Simulation summary

Formula & Space group & System & Method & Result & expt. \\
\hline
RbLaRu4As4 & P4/mmm & - & GGA-PBE & formation energy -0.6 eV/atom & - \\
Zr-Hg compound Zr3Hg & Pm-3m & - & GGA-PBEsol & magnetic moment 0.0 μB/atom & - \\
GaTi2N MAX phase & - & - & r²SCAN & volume 13 Å³/atom & - \\
CaSb2O6 & R3 & without spin polarization & r²SCAN & density 4.82 g/cm³; cohesive energy 4.69 eV/atom & - \\
scheelite-type BaWO4 & I41/a & - & GGA-PBEsol & formation energy -2.7 eV/atom & formation enthalpy -402 kcal/mol (298 K) \\
Heusler Cu2ZrAl & Fm-3m & - & two-component LDA & positron lifetime in the perfect crystal 123 ps & - \\
Mg-Ir compound MgIr3 & Imm2 & - & r²SCAN & formation energy -0.3 eV/atom & - \\
chromium titanium oxide (CrTiO5) & P4/n & - & r²SCAN & electronic permittivity by r2SCAN 5.25 & - \\
cesium potassium aluminum oxide (Cs2KAlO3) & C2/m & - & r²SCAN & density 4.33 g/cm³; cohesive energy 4.15 eV/atom & - \\
Sc3Si5/Si interface with 1/3 ML P in plane 1 and a doping concentration of 3 × 10²⁰ cm⁻³ & - & - & GGA-PBEsol & work of separation 2.55 J/m² & - \\
H3CO–Si(NH)(O)–O–Si–CCH dimer on a surface strained by +2% & - & - & VASP (PBE, half hole) & O 1s shift 0.32 eV; Si 2p shift of the right atom 1.42 eV & - \\
lanthanum nickel phosphide (LaNi2P2) & I4/mmm & - & r²SCAN & density 6.60 g/cm³; energy above competing phases 14 meV/atom; cohesive energy 5.06 eV/atom; states at Fermi level 0.61 per eV per atom & - \\